Simulation summary

When thermal ALD of MoSi2 on Mo/Si-terminated tetragonal MoSi2(110) from MoF6, then Si2Cl6, then H2 (doses: 10 Pa for 2 s then 100 Pa for 10 s then 100 Pa for 10 s, with 5 s purges) is calculated with a mean-field microkinetic model on optB88-vdW//rev-vdW-DF2 (worse than guessing on published processes) (remark: this model missed its lab check; some by-products' volatility is assumed; saturation is unsure, as dense layers rebuild the surface; self-limited growth; the amount may depend on the film's assumed reach), the net Mo GPC at 400 °C is 8.5 atoms/nm² and the net Si GPC at 400 °C is 17 atoms/nm².
We ran a mean-field microkinetic model on rev-vdW-DF2 (worse than guessing on published processes) on thermal atomic layer deposition of Mo on Mo(110) using Mo(C6H6)(CO)3, HI and H2, pulsed in that order (doses: 10 Pa for 2 s then 100 Pa for 10 s then 100 Pa for 10 s, with 5 s purges) (remark: this model missed its lab check; the model has no sink for the precursor's carbon, so any that stays limits growth; no growth of Mo, with solid MoC favoured; that may be false, as this functional puts deposition too far uphill; not yet steady) and found that its net Mo GPC at 300 °C is 0.062 atoms/nm².